{"compound": "In4GaSb5", "space_group": "Imm2", "system": "+2.4% biaxial strain in the (001) plane, other dimensions held", "method": "PET-OMAD-S (machine-learned potential)", "remark": "without LO-TO splitting", "highest Γ-point phonon frequency [cm⁻¹]": 183}
{"compound": "O6Os2Sr", "space_group": "P-31m, no. 162", "method": "r2SCAN meta-GGA", "remark": "doubtful: differences from other cells or methods may come from unequal k-meshes, smearings or other settings; without LO-TO splitting", "highest Γ-point phonon frequency [cm⁻¹]": 671}
{"compound": "Au2ZnGe", "space_group": "Fm-3m", "method": "SOGGA", "remark": "without LO-TO splitting", "highest Γ-point phonon frequency [cm⁻¹]": 122}
{"compound": "Tl2MgF4", "space_group": "I4/mmm", "method": "r2SCAN meta-GGA", "remark": "without LO-TO splitting", "highest Γ-point phonon frequency [cm⁻¹]": 462}
{"compound": "AuGaSrZn2", "space_group": "Imm2, no. 44", "method": "PET-MAD-S 1.6 (machine-learned potential)", "remark": "without LO-TO splitting", "highest Γ-point phonon frequency [cm⁻¹]": 178}
{"compound": "Ta3Nb3Ir2", "space_group": "Pmm2", "method": "DFT (PBEsol)", "remark": "without LO-TO splitting", "highest Γ-point phonon frequency [cm⁻¹]": 306}
{"compound": "AgH6Rb2Rh", "space_group": "P-3m1, no. 164", "method": "DFT (PBEsol)", "remark": "without LO-TO splitting", "highest Γ-point phonon frequency [cm⁻¹]": 1823}
{"compound": "MgTiF6 (magnesium hexafluorotitanate)", "space_group": "R-3, no. 148", "method": "DFT (PBEsol)", "remark": "without LO-TO splitting", "highest Γ-point phonon frequency [cm⁻¹]": 664}